Compound	Symmetry	Case	Functional	Remark	ΔEf [eV]
Cu₃CaS₃	R3̄, No. 148	neutral vacant S site, 28-atom host supercell, chemical potentials taken from the elemental phases	HSE06	doubtful: it includes the strain energy of another functional's geometry	0.7
CaMg2LaAg4	R-3m	neutral Ag vacancy (14-fold site), 32-atom cell, from the pure elements	r2SCAN	-	0.6
NiCaSi₃	I4mm, No. 107	neutral vacant Si site (5-fold site), 25-atom host supercell, chemical potentials taken from the elemental phases	LDA	doubtful: it includes the strain energy of another functional's geometry	1.5
Sr2Ga3	Cmcm	neutral Sr vacancy (7-fold site), 50-atom cell, Sr-rich	HSE06	doubtful: it includes the strain energy of another functional's geometry	2.4
Zn₂SSe	Pmc2₁, No. 26	neutral vacant Se site (site 2 of 2), 32-atom host supercell, chemical potentials taken from the elemental phases	HSE06	doubtful: it includes the strain energy of another functional's geometry	3.4
Zn₇Ni₅Zr	C2, No. 5	neutral Zn-on-Ni antisite (11-fold site), 26-atom host supercell, chemical potentials taken from the elemental phases	r2SCAN	-	0.2
VZr₂S₄Te₂	Cm, No. 8	neutral vanadium-on-Zr antisite (4-fold site), 27-atom host supercell, chemical potentials taken from the elemental phases	r2SCAN	doubtful: it includes the strain energy of another functional's geometry	2.1
AlIn₅P₄Sb₂	Pmm2, No. 25	neutral Sb-on-In antisite (next to 2 P and 2 Sb), 24-atom host supercell, chemical potentials taken from the elemental phases	PET-OMat-S (machine-learned potential)	-	1.3
ZnRh₂Hf	P4/mmm, No. 123	neutral vacant Hf site, 32-atom host supercell, chemical potentials taken from the elemental phases	r2SCAN+D3(BJ)+SOC	doubtful: it includes the strain energy of another functional's geometry	4.3
BaAgAlH6	F-43m	neutral Ag vacancy, 36-atom cell, from the pure elements	PBEsol	-	0.0
Ni₅Pt₆Co	P4/mmm, No. 123	neutral Pt-on-Ni antisite (site 2 of 3), 48-atom host supercell, chemical potentials taken from the elemental phases	r2SCAN+rVV10	doubtful: it includes the strain energy of another functional's geometry	0.2
Al₃Ga₂As₄Sb	Imm2, No. 44	neutral H interstitial, 30-atom host supercell, chemical potentials taken from the elemental phases	r2SCAN	-	2.0
GaAl₃Sb₃As	R3m, No. 160	neutral Al-on-As antisite, 32-atom host supercell, chemical potentials taken from the elemental phases	LDA	doubtful: it includes the strain energy of another functional's geometry	2.6
Al₆GaP₆As	R3m, No. 160	neutral vacant Al site (site 3 of 6), 42-atom host supercell, chemical potentials taken from the elemental phases	r2SCAN+D3(BJ)	-	5.5
AlPtCoTi	R3m, No. 160	neutral Pt-on-Co antisite, 32-atom host supercell, chemical potentials taken from the elemental phases	HSE06	doubtful: it includes the strain energy of another functional's geometry	0.5
HgLi₂Br₄	I4̄2m, No. 121	neutral Hg-on-Li antisite, 35-atom host supercell, chemical potentials taken from the elemental phases	MACE-MPA-0 (machine-learned potential)	-	2.9
Al₂GaCr	I4/mmm, No. 139	neutral Ga-on-Cr antisite, 32-atom host supercell, chemical potentials taken from the elemental phases	HSE06	doubtful: it includes the strain energy of another functional's geometry	1.8
ScPt5Si	P4/mmm	neutral Pt vacancy (11-fold site), 28-atom cell, from the pure elements	PBEsol	-	2.1
Ti6GaSi	P-6m2	neutral Ti vacancy (site 2 of 2), 24-atom cell, from the pure elements	r2SCAN	-	1.8
KRb₂As	P6₃/mmc, No. 194	neutral F interstitial, 32-atom host supercell, chemical potentials taken from the elemental phases	LDA	doubtful: it includes the strain energy of another functional's geometry	-4.7
Sn₂MnZr₆	P6̄2m, No. 189	neutral Zr-on-Sn antisite, 27-atom host supercell, chemical potentials taken from the elemental phases	OFR2	doubtful: it includes the strain energy of another functional's geometry	1.8
Ti₃NTe	Cmcm, No. 63	neutral Te-on-Ti antisite (site 1 of 2), 30-atom host supercell, chemical potentials taken from the elemental phases	r2SCAN	-	5.1
Cd₅Mg₃S₆Se₂	Cm, No. 8	neutral vacant S site (site 6 of 6), 32-atom host supercell, chemical potentials taken from the elemental phases	rev-vdW-DF2	doubtful: it includes the strain energy of another functional's geometry	3.3
Sn₃GeSi₁₂	Cm, No. 8	neutral vacant Sn site (next to 3 Si and 1 Sn), 32-atom host supercell, chemical potentials taken from the elemental phases	PET-OMat-S (machine-learned potential)	-	0.3